compound	symmetry	theory	peak center of the strongest Raman line [1/cm]	integrated intensity of the strongest Raman line as a percentage of the total	Raman efficiency dS/dΩ of the most intense line [×10⁻⁹ per cm per sr]	Raman efficiency summed over all modes [×10⁻⁹ per cm per sr]	mean optical dielectric constant
NbOBr3	P-421m	r2SCAN+rVV10 and r2SCAN	619	48	5700	12000	4.63